At the HSE06 level, cubic CdCa3F8 in Pm-3m shows an E_mix (ref. CaF2 and CdF2, both Fm-3m) of 1.079 meV/atom.